Calculated properties

[DFT (r2SCAN)] ThCu2Sn2 [#129], under biaxial strain of -1% in the (001) plane: average volume per atom = 20.6 Å3/atom
[GFN1-xTB (tight binding)] BP [#187]: lowest optical phonon frequency at Γ (imaginary shown as negative) = -263.3 cm⁻¹
[DFT-PBEsol] Ca3Zn4As4 [#71]: maximum distance from As to its first-shell neighbors = 3.013 Å
[DFT (r2SCAN)] PtTl4 [#229], external pressure of 3 GPa: average volume per atom = 27.4 Å3/atom
[DFT (r2SCAN)] TaAsI [#187]: D(E) averaged from about 0.2 eV below to about 0.2 eV above E_F = 0.416 states/eV per atom
[DFT-PBEsol] In3BP4 [#215]: lowest optical phonon frequency at Γ (imaginary shown as negative) = 69.54 cm⁻¹, Δn (n_e − n_o) = 0.000
[r²SCAN+rVV10] CsCl-type NiAl: calculated bandgap = 0.00 eV [experiment: band gap = 0 eV (CsCl structure, metallic, no gap)]
[DFT-PBE] Fe5Ga3Sn2 [#63]: ΔE_f = -0.03 eV per atom
[DFT-PBEsol] ordered Cd0.25Zn0.75O [#38]: average volume per atom = 13.5 Å3/atom
[DFT-PBEsol] CuAu-ordered GaP0.5As0.5: density ρ = 4.775 g cm⁻³, average nearest-neighbor distance ⟨d_NN⟩ = 2.388 Å, lattice constant a = 3.925 Å, c-axis lattice parameter = 5.539 Å, average distance from the Ga site to its 4 nearest neighbors = 2.402 Å
[DFT-PBEsol] Nb4MnC2S4 [#10], +3% uniaxial strain parallel to [100]: total magnetic moment per atom = 0.15 μB/atom
[PBE0] Pb2TiSnO6 [#123]: calculated smallest valence-to-conduction band gap at the same k-point = 3.774 eV